Simulation summary

- 4H-SiC, Be incorporated on the Si sublattice adjacent to Cl incorporated on the C sublattice (Be<sub>Si</sub>–Cl<sub>C</sub>), hexagonal C site plus cubic (k) Si site, M(q = 0) = 1 μ_B, M(q = -1) = 0 μ_B: DD-r²SCAN (remark: depends on the cell's size; such values missed their lab check) vertical photoionization energy (electron release from charge -1) 1.06 eV, vertical emission energy if radiative (hole capture at charge -1) 2.44 eV, vertical photoionization energy (hole release from charge 0) 3.48 eV
- reaction chd* → cyclo[CH2CHCHCHCHCH]* + H* on Mo(110) precovered with 2.3 acac per nm², 1.75 nm² cell, acac: acetylacetonate, chd: 1,3-cyclohexadiene: harmonic transition-state theory on RPBE//rev-vdW-DF2 (remark: the layer has a lower arrangement that the search missed; any barrier to entering the layer is left out; may be too fast, as any rise to the separated fragments isn't counted) log10 of the reaction probability per collision from the gas (300 °C, if the layer doesn't block it) -15.5
- monoclinic ZrO<sub>2</sub> (space group P2<sub>1</sub>/c), Ba incorporated on the Zr sublattice (Ba<sub>Zr</sub>), spin state with total moment 0 μB for defect charge 0 and 1 μB for defect charge -1: HISS (remark: a lower electronic state was found; one charge is never the lowest (negative U); such values missed their lab check) relaxation energy (charge 0, from the geometry of charge -1) 2.88 eV, Huang Rhys factor (charge 0, from the geometry of charge -1) 46, effective phonon energy (charge 0, along the 0/-1 configuration coordinate) 62 meV, effective phonon energy (charge -1, along the 0/-1 configuration coordinate) 38 meV
- bare (111) surface of cubic bixbyite In<sub>2</sub>O<sub>3</sub>, Cl atom (in Cl3Si; bonded to Si; Cl-Si 2.01 Å; one of 2 alike) of reacted SiCl4 (split into Cl3Si (on O) and Cl (on In)), coverage 0.56 × 10¹⁴ cm⁻²: r²SCAN ΔSCF on r²SCAN+rVV10 geometries (remark: its lab check passed, but had no case like this; other products may be lower) core-level Cl 2p3/2 binding energy (from the vacuum level of the adsorbate-free surface, calibrated to one measured line) 205.71 eV
- Ga-doped polar orthorhombic Hf<sub>0.5</sub>Zr<sub>0.5</sub>O<sub>2</sub> (Pca2₁) with Ga on 12.5% of cation sites and charge-compensating vacancies on 3.12% of O sites, (111) layer under equibiaxial strain of 0%, one Hf<sub>14</sub>Zr<sub>14</sub>Ga<sub>4</sub>O<sub>62</sub> special quasi-random cell, domain-wall-free switching through Pbcm with oxygen displaced across the cation layers: r2SCAN meta-GGA (remark: the same calculation in r2SCAN+rVV10 missed its lab check; includes an atom's hop to another site; real films switch at far lower fields) intrinsic coercive field from the path's steepest slope (forward) 16.4 MV/cm, intrinsic coercive field from the path's steepest slope (backward) 12.5 MV/cm
- gas-phase protonolysis TS for W(CH<sub>3</sub>O)Cl<sub>4</sub> + CH<sub>3</sub>OH → W(CH<sub>3</sub>O)<sub>2</sub>Cl<sub>3</sub> + HCl, doublet reaction channel: ωB97X-D3(BJ) W-Cl distance (breaking bond) 2.66 Å, W-Cl Mayer bond order (breaking bond) 0.43, H-O distance (breaking bond) 1.43 Å, H-O Mayer bond order (breaking bond) 0.21, W-O distance (forming bond) 1.95 Å, W-O Mayer bond order (forming bond) 0.86
- bare (0001)-oriented Ru, band of the skeletal bend at W bonded to five F and three Ru (mixed with the Ru-F stretch of F bonded to Ru and W; the higher in wavenumber of 2 such; one mode per cell) at the reacting site before the step WF5* → WF4* + F* (earlier: WF6 dissociates at its bond to F), cell covering 1.0 square nanometres: rev-vdW-DF2 (remark: not checked against measurements) infrared intensity (per cell, field normal to the surface) 0.0 km/mol
- HfSi2 (space group Cmcm), C49 structure, axes c < a < b, in tension along [001], other stresses relaxed: r2SCAN meta-GGA lowest phonon frequency (over a small supercell's wavevectors without the translations, negative if imaginary, at 10% tensile strain) 1.31 THz
- Na/GaN(10-10) (single adatom, bare surface): DFT (PBEsol) (remark: the same calculation in r2SCAN+rVV10 missed its lab check on barriers) hopping diffusion barrier in the easiest direction 0.099 eV, hopping diffusion barrier in the second easiest direction 0.830 eV
- OH-terminated Si(111) (one OH per surface Si atom), band of the Mo-Cl stretch of Cl bonded to Mo (mixed with the torsion of OH bonded to Si; skeletal bend at Mo bonded to Cl and three O; one mode per cell) at the reacting site after the step O-H* + MoO2Cl2 → O-MoO2Cl* + HCl, cell covering 1.2 square nanometres: DFT (PBEsol) (remark: an idealized termination; the product may have lower forms) mean length of the stretching bonds 2.240 Å
- Ge(100)-(2×1)-H with singly H-terminated dimer atoms, reaction Ge-H* + Ti(NMe2)4 → Ge-Ti(NMe2)3* + HNMe2 (ligand exchange on a hydrogen-ended surface), cell cross-section 1.28 nm² parallel to the surface: ωB97M-V//r²SCAN+rVV10 (remark: not checked against measurements) adsorption energy before reaction (negative if bound) -0.76 eV, reaction energy (from the separated reactants to the separated products) -0.54 eV, reaction energy (from the separated reactants to the adsorbed products, before desorption) -0.72 eV, desorption energy of the gaseous product 0.18 eV
- the transition state of the gas-phase ligand exchange BCl(CH2CH3)2 + Zn(C2H5)2 → B(CH2CH3)3 + Zn(C2H5)Cl, singlet path: ωB97X-D3(BJ) magnitude of the imaginary frequency 217 cm-1, total Hirshfeld charge on the first reactant's atoms -0.05 e
- reactant complex of the gas-phase abstraction Ti(CH3CH(CH3)O)4 + H → Ti(CH3CH(CH3)O)3(CH3C(CH3)O) + H2, S = 1/2: ωB97X-D3(BJ) entropy at 298 K and 1 bar relative to the separated reactants -70.9 J/(mol K), total Hirshfeld charge on the first reactant's atoms -0.03 e, net spin population on the first reactant's atoms 0.05
- gaseous Ir(OH)3, name: trihydroxoiridium: G0W0@ωB97X-D3(BJ)//ωB97X-D3(BJ) (remark: not checked against measurements) binding energy of occupied level 1 (counted from the highest, with levels of like energy grouped) 8.8 eV, binding energy of occupied level 2 (counted from the highest, with levels of like energy grouped) 9.0 eV, binding energy of occupied level 3 (counted from the highest, with levels of like energy grouped) 12.2 eV, binding energy of occupied level 4 (counted from the highest, with levels of like energy grouped) 12.8 eV, binding energy of occupied level 5 (counted from the highest, with levels of like energy grouped) 13.9 eV, binding energy of occupied level 6 (counted from the highest, with levels of like energy grouped) 14.6 eV
- non-crystalline In–Ga–Zn oxide with [In]:[Ga]:[Zn] = 2:1:2, O atom (bonded to 4 Zn at 1.94 to 2.02 Å), pristine, quenched model 5: r2SCAN meta-GGA (remark: such values missed their lab check; a learned potential made the glass) quadrupole coupling C_Q of ¹⁷O -1.98 MHz, field-gradient asymmetry η 0.52
- Mg_In near the a-HfO<sub>2</sub>/a-In<sub>3</sub>GaZn<sub>2</sub>O<sub>8</sub> interface, 1.1 Å into the amorphous In3GaZn2O8 from interface 2, at a site bonded to 6 O, Fermi level at the VBM of amorphous In3GaZn2O8, against hcp Mg and tetragonal In: r2SCAN meta-GGA (remark: one site in one model; not converged with the cell's size; not checked against measurements) formation energy (charge +1) -1.11 eV, formation energy (charge 0) -0.49 eV
- θ-Al2O3 (space group C2/m), F on O's site next to interstitial H, charge -1, spin 1/2, on the O site with 3 Al at a mean 1.83 Å, about C1 symmetry, nucleus: Al with 6 O at 1.79 to 2.03 Å, 3.24 Å from the atom with the most spin: HSE06 hybrid DFT (remark: this charge is never the stable one) quadrupole coupling eQVzz/h of ²⁷Al -7.81 MHz, field-gradient asymmetry η 0.53, net spin on the atom (in its Voronoi cell) 0.013 electrons, net s spin on the atom (in its PAW sphere) 0.008 electrons, net p spin on the atom (in its PAW sphere) 0.005 electrons, net d spin on the atom (in its PAW sphere) 0.002 electrons
- H<sub>3</sub>O⁺-mediated Si–N hydrolysis in the SiN_x cluster model Si(NH<sub>2</sub>)<sub>3</sub>-NH<sub>2</sub> in aqueous acid, 4 additional explicit water molecules, 1 M etchant, associative mechanism: PBE0-D3(BJ)/SMD//B3LYP-D4 (remark: this method missed its lab check; ωB97M-V's Si-N barriers are far below those from measured etch rates) Gibbs energy barrier at 25 °C (largest rise from the reactants or any minimum reached first) 39.7 kJ/mol, log10 of the Eyring rate per bond in s⁻¹ (25 °C, 1 mol/L of etchant) 5.8
- Be_Ta in a-TaB<sub>2</sub>, averaged over sites: RPBE on r²SCAN geometries (remark: not checked against measurements; a learned potential made the glass; some hops differ from the host atom's; only 2 sites gave a value; sites were chosen for an easy hop of the host's atom) binding energy to a neighbouring Ta vacancy (positive if they attract) -0.21 eV
- aqueous hydrolysis of Si(OH)<sub>3</sub>-OH at the Si–O linkage, +4 explicit H2O, pure H2O, associative: DLPNO-CCSD(T)/CBS//B3LYP-D4 plus ωB97M-V/SMD solvation (remark: this method missed its lab check) Gibbs energy of the reactant complex relative to the separated reactants (25 °C) 14.7 kJ/mol, Gibbs energy of the first intermediate relative to the separated reactants (adduct, 25 °C) 97.0 kJ/mol, Gibbs energy of the second intermediate relative to the separated reactants (adduct, 25 °C) 61.4 kJ/mol, Gibbs energy of the third transition state relative to the separated reactants (Si-O breaks, 25 °C) 63.9 kJ/mol, Gibbs energy of the product complex relative to the separated reactants (25 °C) 14.6 kJ/mol
- reaction Ni(CH2CHCH2)(Cp)* → Ni(CH2CCH2)(Cp)* + H* on Si-terminated NiSi2(111) precovered with 5.2 H per nm², 1.15 nm² of surface per periodic cell: rev-vdW-DF2 (remark: this method missed its lab check on clean surfaces' barriers; the saddle is mainly another motion than the bond's breaking) activation barrier from the adsorbed reactant 1.33 eV, energy of the transition state relative to the gas-phase reactant -0.22 eV
- adsorbed Cl atom on an isolated WS<sub>2</sub> monolayer (2H polytype) with both in-plane lattice constants expanded by 4%: rev-vdW-DF2 (remark: not checked against measurements) formation energy when neutral (from Cl2 gas) 0.44 eV
- HfZrO4 (space group P-1), Pt on Hf's site, an ordered alloy: r2SCAN meta-GGA (remark: the spin is unsure) unpaired electrons (charge +2) 0.0, unpaired electrons (charge +1) 1, unpaired electrons (charge 0) 0.0, unpaired electrons (charge -2) 0.0, unpaired electrons (charge -4) 0.0, local moment on the Pt atom (charge +1, in its PAW sphere) 0.37 μB
- amorphous gallium-zinc oxide (1:2 Ga:Zn), Zn atom (bonded to 4 O; 3.72 Å from the defect) at interstitial H (charge -1; as H on metal; nearest metals Zn at 1.7 Å, Zn at 1.7 Å, Zn at 2.6 Å, Ga at 2.7 Å and Zn at 2.7 Å): r2SCAN meta-GGA (remark: not checked against measurements; a learned potential made the glass; usually not the lowest form at this charge; without the cell's charged background, about 0.2 eV higher per unit of positive charge; with the core hole its sign may differ) initial-state Zn 1s binding-energy shift (relative to its element's mean in the defect-free film) -0.11 eV, initial-state Zn 1s binding-energy shift (relative to the same atom without the defect) -0.18 eV